Calculated properties

At the TM level, the (110) surface plane of Al4 Mo1 (I4/m, tetragonal) (9.3 Å thick film) (remark: doubtful: it includes the strain energy of another functional's geometry) shows a surface energy per unit area of 2.0 J m-2. According to PET-MAD-S 1.6 (machine-learned potential), the (110) surface of ScPtAgIn (F-43m) (9.3 Å film) has a surface energy per unit area of 1.1 J m-2. At the DFT (r2SCAN) level, the (10-10) surface plane of S1 Sc1 (P6₃/mmc, hexagonal) (9.2 Å thick film) shows a surface energy per unit area of 1.0 J m-2. According to PET-OMat-S (machine-learned potential), the (10-10) surface of TaReSi (P-62m) (5.9 Å film) has a surface energy per unit area of 2.5 J m-2. At the DFT (r2SCAN) level, the (11-20) surface plane of Co3 Ni2 Pt1 (P3m1, trigonal) (6.4 Å thick film) shows a surface energy per unit area of 2.1 J m-2. According to DFT-PBEsol, the (001) surface of HfTaAg (P4/nmm) (9.6 Å film) has a surface energy per unit area of 3.5 J m-2. At the vdW-DF2 level, the (110) surface plane of Pt5 Ru3 (P4/mmm, tetragonal) (9.6 Å thick film) (remark: doubtful: it includes the strain energy of another functional's geometry) shows a surface energy per unit area of 1.5 J m-2. At the DFT-PBEsol level, the (110) surface plane of Al2 Cu1 Pt1 Ru2 (P4/mmm, tetragonal) (6.4 Å thick film) shows a surface energy per unit area of 2.1 J m-2. At the MACE-MPA-0 (machine-learned potential) level, the (110) surface plane of Al1 Fe5 V4 (P4/mmm, tetragonal) (8.0 Å thick film) shows a surface energy per unit area of 2.3 J m-2. At the r²SCAN+SOC level, the (100) surface plane of Sc4 Se3 Si1 (I4/mmm, tetragonal) (13.5 Å thick film) (remark: doubtful: it includes the strain energy of another functional's geometry) shows a surface energy per unit area of 0.6 J m-2. At the hybrid DFT (HSE06) level, the (11-20) surface of FePtPdNi (R3m) (6.7 Å film) (remark: doubtful: it includes the strain energy of another functional's geometry) shows a surface energy per unit area of 1.6 J m-2. According to DFT-PBEsol, the (100) surface plane of Ca1 Cs2 I4 (I4/mmm, tetragonal) (12.1 Å thick film) has a surface energy per unit area of 0.1 J m-2. According to SevenNet-0+D3(BJ) (machine-learned potential), the (11-20) surface plane of Ag1 F2 H1 (R-3m, rhombohedral) (3.7 Å thick film) has a surface energy per unit area of 0.3 J m-2. According to r²SCAN+SOC, the (001) surface of WRh2 (I41/amd) (17.2 Å film) has a surface energy per unit area of 3.3 J m-2. According to r²SCAN+SOC, the (100) surface of MoPd2 (Cmcm) (4.1 Å film) (remark: doubtful: it includes the strain energy of another functional's geometry) has a surface energy per unit area of 2.3 J m-2. According to MACE-MPA-0+D3(BJ) (machine-learned potential), the (110) surface of MgSnN2 (I-42d) (8.5 Å film) has a surface energy per unit area of 2.0 J m-2. According to hybrid DFT (HSE06), the (101) surface plane of La4 Pd1 Rh1 (P4/mcc, tetragonal) (9.5 Å thick film) (remark: doubtful: it includes the strain energy of another functional's geometry) has a surface energy per unit area of 0.7 J m-2. According to mBEEF, the (100) surface plane of Hg1 Te2 Zn1 (Pmn2₁, orthorhombic) (6.6 Å thick film) (remark: doubtful: it includes the strain energy of another functional's geometry) has a surface energy per unit area of 0.2 J m-2. According to PET-MAD-S 1.6 (machine-learned potential), the (101) surface plane of Al3 Ru2 (I4/mmm, tetragonal) (12.0 Å thick film) has a surface energy per unit area of 2.7 J m-2. According to DFT-PBEsol, the (100) surface plane of Ag1 Al1 Se4 Zn2 (I-42m, tetragonal) (14.4 Å thick film) has a surface energy per unit area of 0.7 J m-2. According to PET-OMat-S (machine-learned potential), the (010) surface of SrMgAgAl2 (Imm2) (9.0 Å film) has a surface energy per unit area of 0.7 J m-2. At the MACE-MPA-0 (machine-learned potential) level, the (11-20) surface plane of Mo1 N1 Ta1 (R3m, rhombohedral) (7.4 Å thick film) shows a surface energy per unit area of 2.2 J m-2. At the DFT-PBEsol level, the (001) surface plane of Au3 Y1 (Pmmn, orthorhombic) (15.3 Å thick film) shows a surface energy per unit area of 1.4 J m-2. According to MACE-MPA-0 (machine-learned potential), the (100) surface plane of O3 Sn1 Ta1 (C2, monoclinic) (10.3 Å thick film) has a surface energy per unit area of 0.5 J m-2.